Compound; Space group; Case; Method; Result; observed
HfSi3C4; Amm2; Pm order; r²SCAN; "strong-absorption onset (α = 10 μm⁻¹) 2.995 eV; reflectance at 589 nm 28.66 %; n at 589 nm 3.304; extinction coefficient at 589 nm 0.026; n at 193 nm 2.774; extinction coefficient at 193 nm 2.020"; -
lanthanum aluminum titanium oxide LaAlTiO5; No. 15; with the lattice vectors of LaAlSiO5; r²SCAN; "strong-absorption onset (α = 10 μm⁻¹) 5.107 eV; reflectance at 589 nm 12.99 %; n at 589 nm 2.127; extinction coefficient at 589 nm 0.000; n at 193 nm 2.540; extinction coefficient at 193 nm 0.895"; -
C6H12N2O4; No. 2; -; rVV10; "strong-absorption onset (α = 10 μm⁻¹) 3.441 eV; reflectance at 589 nm 8.632 %; n at 589 nm 1.832; extinction coefficient at 589 nm 0.000; n at 193 nm 2.065; extinction coefficient at 193 nm 0.367"; -
Al2ZnS2TeSe; No. 1; with the lattice vectors of ZnGa2S2TeSe; DD-RSH-CAM; "strong-absorption onset (α = 10 μm⁻¹) 4.204 eV; reflectance at 589 nm 17.43 %; n at 589 nm 2.433; extinction coefficient at 589 nm 0.000; n at 193 nm 2.893; extinction coefficient at 193 nm 1.756"; -
lanthanum bismuth indium oxide LaBiIn2O6; No. 31; -0.5% (010) biaxial strain; HSE06; "strong-absorption onset (α = 10 μm⁻¹) 4.576 eV; reflectance at 589 nm 15.88 %; n at 589 nm 2.325; extinction coefficient at 589 nm 0.000; n at 193 nm 2.605; extinction coefficient at 193 nm 1.294"; -
B-type yttrium(III) oxide; -; at 5 GPa; HSE06; "strong-absorption onset (α = 10 μm⁻¹) 6.579 eV; reflectance at 589 nm 10.59 %; n at 589 nm 1.965; extinction coefficient at 589 nm 0.000; n at 193 nm 2.499; extinction coefficient at 193 nm 0.080"; Y2O3 (B-type, C2/m) at ambient pressure: refractive index = 1.97 (at 589 nm, only one index listed)
Al4CO4 (aluminum tetraoxycarbide); No. 36; ε = +1% along [100], all other strain components zero; PBEsol; "strong-absorption onset (α = 10 μm⁻¹) 4.984 eV; reflectance at 589 nm 10.01 %; n at 589 nm 1.926; extinction coefficient at 589 nm 0.000; n at 193 nm 2.335; extinction coefficient at 193 nm 0.806"; unstrained Al4CO4 (orthorhombic): refractive index = 1.985 (at 589 nm, least principal value)
LuSiNO2; No. 74; -; r²SCAN; "strong-absorption onset (α = 10 μm⁻¹) 5.292 eV; reflectance at 589 nm 15.12 %; n at 589 nm 2.273; extinction coefficient at 589 nm 0.000; n at 193 nm 2.912; extinction coefficient at 193 nm 0.709"; -
Mg6TiS8; Fm-3m; -; r²SCAN; "strong-absorption onset (α = 10 μm⁻¹) 1.802 eV; reflectance at 589 nm 19.39 %; n at 589 nm 2.253; extinction coefficient at 589 nm 0.773; n at 193 nm 3.099; extinction coefficient at 193 nm 1.048"; -
MgBa2SeO6; No. 225; -; GW (G₀W₀@r2SCAN); "strong-absorption onset (α = 10 μm⁻¹) 5.120 eV; reflectance at 589 nm 10.48 %; n at 589 nm 1.958; extinction coefficient at 589 nm 0.000; n at 193 nm 2.034; extinction coefficient at 193 nm 0.173"; -
In2Sc2P3F3; No. 5; -; r²SCAN; "strong-absorption onset (α = 10 μm⁻¹) 1.807 eV; reflectance at 589 nm 33.31 %; n at 589 nm 3.518; extinction coefficient at 589 nm 0.830; n at 193 nm 1.386; extinction coefficient at 193 nm 1.482"; -
AlAgGeS4; No. 82; uniaxial strain ε = -1% along [001]; PBEsol; "strong-absorption onset (α = 10 μm⁻¹) 2.471 eV; reflectance at 589 nm 25.40 %; n at 589 nm 3.032; extinction coefficient at 589 nm 0.009; n at 193 nm 2.265; extinction coefficient at 193 nm 1.733"; -
Al4PbBaSe4Te4; No. 21; with the lattice vectors of BaCaAl4Se4Te4; HSE12; "strong-absorption onset (α = 10 μm⁻¹) 3.430 eV; reflectance at 589 nm 21.60 %; n at 589 nm 2.737; extinction coefficient at 589 nm 0.000; n at 193 nm 2.198; extinction coefficient at 193 nm 2.066"; -
Zr4O4TeS3; I4mm; -; HSE06+D3(BJ); "strong-absorption onset (α = 10 μm⁻¹) 2.805 eV; reflectance at 589 nm 25.87 %; n at 589 nm 3.067; extinction coefficient at 589 nm 0.093; n at 193 nm 2.261; extinction coefficient at 193 nm 1.839"; -
delafossite silver aluminum oxide; No. 166; uniaxial strain ε = +1.5% along [11-20]; r²SCAN; "strong-absorption onset (α = 10 μm⁻¹) 3.390 eV; reflectance at 589 nm 17.57 %; n at 589 nm 2.443; extinction coefficient at 589 nm 0.000; n at 193 nm 0.922; extinction coefficient at 193 nm 1.122"; -
Lu2Se3; R-3m; -; HSE06+D3(BJ); "strong-absorption onset (α = 10 μm⁻¹) 3.372 eV; reflectance at 589 nm 20.59 %; n at 589 nm 2.662; extinction coefficient at 589 nm 0.000; n at 193 nm 2.130; extinction coefficient at 193 nm 1.651"; -
InAgCdMgS4; No. 8; shear strain of +1.8% between the [001] and [010] directions; PBEsol; "strong-absorption onset (α = 10 μm⁻¹) 2.819 eV; reflectance at 589 nm 21.11 %; n at 589 nm 2.669; extinction coefficient at 589 nm 0.264; n at 193 nm 2.313; extinction coefficient at 193 nm 1.646"; -
lithium thallium chloride Li2TlCl5; No. 107; -; r2SCAN+D3(BJ); "strong-absorption onset (α = 10 μm⁻¹) 3.486 eV; reflectance at 589 nm 5.822 %; n at 589 nm 1.636; extinction coefficient at 589 nm 0.000; n at 193 nm 1.430; extinction coefficient at 193 nm 0.002"; -
LiSbS2; No. 62; at 3 GPa; GW (G₀W₀@PBEsol); "strong-absorption onset (α = 10 μm⁻¹) 2.842 eV; reflectance at 589 nm 26.39 %; n at 589 nm 3.113; extinction coefficient at 589 nm 0.000; n at 193 nm 1.558; extinction coefficient at 193 nm 1.946"; -
MgO (magnesia); No. 156; with the lattice vectors of ZnO; HSE06; "strong-absorption onset (α = 10 μm⁻¹) 5.650 eV; reflectance at 589 nm 5.678 %; n at 589 nm 1.626; extinction coefficient at 589 nm 0.000; n at 193 nm 1.855; extinction coefficient at 193 nm 0.249"; unstrained MgO (periclase, Fm-3m): refractive index = 1.73 (single crystal, visible)
AlInIr2Ti2Mg2; No. 115; under biaxial strain of +1% in the (001) plane, other dimensions fixed; HSEsol; "strong-absorption onset (α = 10 μm⁻¹) 1.845 eV; reflectance at 589 nm 54.40 %; n at 589 nm 6.206; extinction coefficient at 589 nm 1.585; n at 193 nm 1.510; extinction coefficient at 193 nm 2.523"; -
Zn2Cd2Se3Te; No. 156; -; PBE0; "strong-absorption onset (α = 10 μm⁻¹) 3.677 eV; reflectance at 589 nm 18.94 %; n at 589 nm 2.540; extinction coefficient at 589 nm 0.059; n at 193 nm 2.477; extinction coefficient at 193 nm 2.020"; -
sodium selenide Na2Se5; No. 12; -; HSE06; "strong-absorption onset (α = 10 μm⁻¹) 2.012 eV; reflectance at 589 nm 34.98 %; n at 589 nm 3.798; extinction coefficient at 589 nm 0.586; n at 193 nm 1.466; extinction coefficient at 193 nm 1.488"; -
CaMoO4 (calcium molybdate); No. 125; -; PBEsol; "strong-absorption onset (α = 10 μm⁻¹) 3.691 eV; reflectance at 589 nm 17.66 %; n at 589 nm 2.450; extinction coefficient at 589 nm 0.000; n at 193 nm 2.417"; CaMoO4 (powellite, tetragonal, I41/a): refractive index = 1.974 (at 589 nm)